First-principles data

Ni$_5$Ta (space group #216) by WC => DOS within ~0.4 eV of E$_F$ 0.912 states/eV per atom
(101) ordered PbS$_{0.5}$Se$_{0.5}$ surface (space group #129), d$_{slab}$ = 12.3 Å by r2SCAN+SOC (remark: doubtful: this method may have relaxed the cell to another structure than the given one) => surface energy per unit area 0.28 J/m2
CdNaO$_2$Rb (space group #15) by PBEsol+D3(BJ) => calculated band-gap energy 1.21 eV
(10$\bar{1}$0) Y$_2$Zn$_3$Zr surface (space group #164), d$_{slab}$ = 12.6 Å by HSE06 (remark: doubtful: it includes the strain energy of another functional's geometry) => surface energy per unit area 1.35 J/m2
SiO2 (space group P1) by evGW@r2SCAN => calculated widest gap in the density of states around E$_F$ 10.05 eV, calculated energy gap between occupied and unoccupied states 10.05 eV; vs expt.: SiO2 (phase not stated): band gap 9.0 eV (indirect)
Au$_3$In$_2$Sb (space group #12), neutral vacant antimony site, 36-atom host supercell by PBEsol (remark: doubtful) => DOS within ~0.4 eV of E$_F$ 0.362 states/eV per atom
BaK$_2$S$_4$Th (space group #10), substitutional bromine impurity at the sulfur site (next to 2 Ba, 3 K and 1 Th), 1 out of 16 by HSE06 (remark: doubtful) => net spin magnetisation per cell 0.000 Bohr magnetons, largest atomic spin magnetic moment 0.000 Bohr magnetons
O$_7$Sr$_2$V$_2$, (110)-oriented film, thickness: approx. 12 Å, indexing: ordered cell, substitution: S for outermost O by PBEsol => E$_{vac}$ − E$_{CBM}$ 4.04 eV
IrRu$_4$ (space group #187), substitutional cobalt impurity at the ruthenium site (site 4 of 5), 12.5% Co substitution by PBEsol+SOC => DOS within ~0.4 eV of E$_F$ 0.929 states/eV per atom, net spin magnetisation per cell 1.217 Bohr magnetons, largest atomic spin magnetic moment 1.234 Bohr magnetons, largest absolute orbital contribution to an atom's magnetic moment 0.063 Bohr magnetons
Ba2NiO4 (space group I4/mmm) by HSE06 => DOS within ~0.4 eV of E$_F$ 0.382 states/eV per atom, shear modulus (VRH average) 54.87 GPa, Hill-averaged Young's modulus 139.2 GPa, elastic tensor component C$_{11}$ 212.8 GPa, elastic tensor component C$_{12}$ 74.26 GPa, elastic tensor component C$_{13}$ 53.52 GPa
BaBiCu (space group #109) by PBEsol => lowest Γ-point phonon frequency excluding acoustic modes (imaginary reported as negative) 43.38 cm^-1
(11$\bar{2}$0) PdS surface (space group #194), d$_{slab}$ = 7.2 Å by PBEsol => surface energy per unit area 0.62 J/m2
MgSc2SnO6 (space group P-3m1), (10-10) surface, 5.8 Å film by mBEEF => calculated band-gap energy 2.05 eV
Ga$_2$LaPdZn (space group #119) by PBEsol => DOS within ~0.2 eV of E$_F$ 0.686 states/eV per atom
Ni$_3$Pt$_4$Si$_8$Ti (space group #6) by optB88-vdW => DOS within ~0.4 eV of E$_F$ 0.423 states/eV per atom
SrRu2O6 (space group P-31m), Mg substituting for Ru, 25% Mg by r²SCAN => calculated energy gap between occupied and unoccupied states 0.000 eV